Simulation summary

Crystal  Space group  Case  Method  Remark  Electron affinity (EA) [eV]  measured
(100)-oriented HfWO4 surface  P-1  10.0 Å film  r²SCAN  -  3.28  -
magnesium aluminum hydride  P-3m1  2D sheet, 1 layer  HSE06  -  2.69  -
ZrTiS4  P21/m  (010) surface, 5.5 Å film  r²SCAN  -  5.69  -
Ag2S  P43212  (100) surface, 4.5 Å film  GGA-PBEsol  -  4.45  Ag2S (P21/c): electron affinity = 3.66 eV
(100)-oriented Ge2Si surface  Pmn21  8.0 Å film, hydrogen-capped  LDA  -  3.54  -
(110)-oriented tin(IV) sulfide surface  I-42d  11.7 Å film  MS2  -  4.77  SnS2 (P-3m1): electron affinity = 4.16 eV (single crystal, 300 K, slight surface contamination, possible band bending, XPS and IPES)
MgSiN2  P3m1  (11-20) surface, 7.7 Å film  GGA-PBEsol  -  3.08  -
Ga2PSb  -  (11-20) film, about 8 Å thick, with As for the outermost Sb  GGA-PBE  -  3.91  -
SnSiO4  Pc  (010) surface, 10.7 Å film  HSE06@PBE  -  4.80  -
(001)-oriented orthorhombic barium fluoride surface  Pnma  4.0 Å film  HSE03  -  1.16  -
(11-20)-oriented ordered Cd0.5Zn0.5O surface  P3m1  5.1 Å film  GGA-PBEsol  -  4.69  -
(10-10)-oriented ordered Sn0.5Ge0.5 surface  P63mc  11.2 Å film, hydrogen-capped  GGA-PBEsol  -  3.93  -
(100)-oriented rubidium trisulfide surface  Cmc21  11.0 Å film  GGA-PBEsol  -  3.14  -
ordered Mg0.5Zn0.5I2  P2/m  2D sheet, 2 layers  r2SCAN+rVV10  -  4.09  -
Pt4Se5S3  -  sheet  GGA-PBE  doubtful  4.38  -
3R-WS2  R3m  sheet, 4 layers  LDA  doubtful  4.15  -
(010)-oriented K2PbSiTe4 surface  C2/m  6.3 Å film  WC  -  3.07  -
δ-GaSe  P63mc  sheet, 1 layer  LDA  -  4.22  GaSe (phase not stated): electron affinity = 3.35 eV
GaP  -  (110) film, about 10 Å thick, with As for the outermost P  GGA-PBEsol  -  4.29  -
(110)-oriented CdBiS2Br surface  C2/m  7.8 Å film  revPBE  -  4.06  -
(101)-oriented ordered Sr0.5Ca0.5F2 surface  P4/mmm  6.5 Å film  GGA-PBEsol  -  1.33  -
(100)-oriented ordered PbS0.8Se0.2 surface  I4/mmm  8.3 Å film  RPBE  -  3.18  -
(11-20)-oriented ordered Mg0.5Zn0.5O surface  P3m1  8.2 Å film  HSE06  -  3.19  -
PbGeAs2  Cm  2D sheet, 2 layers  PBE+D3(BJ)  -  4.51  -
BaZn2As2  -  (101) slab, about 12 Å thick (on the ordered crystal's own axes), with P for the outermost As  GGA-PBE  -  3.84  -
(11-20)-oriented CuPt-ordered Ga0.5Al0.5As surface  -  4.0 Å film  GGA-PBEsol  -  3.78  -
(010)-oriented tantala surface  Pmmn  13.0 Å film  GGA-PBEsol  -  4.75  Ta2O5 (phase not stated): electron affinity = 3.3 eV
Mg2CdZnO4  P3m1  (11-20) surface, 5.1 Å film  GGA-PBE  -  3.92  -
(11-20)-oriented InAlNSb surface  R3m  3.8 Å film  GGA-PBE  -  3.56  -
(0001)-oriented beta-germanium(IV) nitride surface  P63/m  6.2 Å film  LDA  -  5.23  -
lead(II) selenide  -  (001) slab, about 9 Å thick, with Mg for the outermost Pb  WC  -  4.71  -
(11-20)-oriented ordered Ga0.5Al0.5P0.5Sb0.5 surface  P3m1  6.1 Å film  HSE06  -  4.41  -